First-principles data

We ran HSE06 on a fluorite CeO2(311) slab (9.8 Å thick film) and found that its surface energy is 1.53 J/m2. As measured, CeO2 (Fm-3m) has a mean surface energy of 0.86 J/m² (surface enthalpy, hydrated surface, averaged over facets, calorimetry on nanoparticles).
We ran HSEsol on a (110) film of ZrTiO4 (~7 Å slab cut parallel to {100} of the tetragonal parent structure, with S occupying the outermost O sites) and found that its computed band gap is 1.93 eV.
We ran HSE06 on bromine incorporated on the oxygen sublattice in α-cristobalite GeO2 (on 1 of 16 sublattice sites) and found that its computed widest gap near the Fermi level is 2.143 eV, its computed gap between filled and empty levels is 1.877 eV, its net spin moment of the cell is 1 μB and its largest spin moment on one atom is 0.157 μB. Measurements on undoped GeO2 (rutile, P42/mnm) find a band gap of 4.6 eV.
When V3SnGe5 (space group C2) is calculated with PET-OMat-S (machine-learned potential), the volume is 15.7 Å³/atom.
When the (010) surface of Sc6Ge2PTe3 (space group C2/m) (11.8 Å film) is calculated with HSE06, the density of states within about 0.2 eV of the Fermi level is 0.278 states/eV per atom.
When a neutral vacancy on the magnesium sublattice in Mg2FeH6 (space group Fm-3m) (periodic cell with 36 atoms) is calculated with LDA, the net spin moment of the cell is 2 μB and the largest spin moment on one atom is 0.501 μB.
We ran PBEsol+D3(BJ) on Al2PBi (space group I-42d) and found that its volume is 24.7 Å³/atom.
When the (11-20) surface of In4PAs3 (space group R-3m) (9.9 Å film) is calculated with MS0, the computed band gap is 0.00 eV.